Simulation summary

crystal, space group, theory, formation energy referenced to the I41/amd phases of TiO₂ and SnO₂ [meV per atom]
Ti3SnO8, C222, LDA, 24.02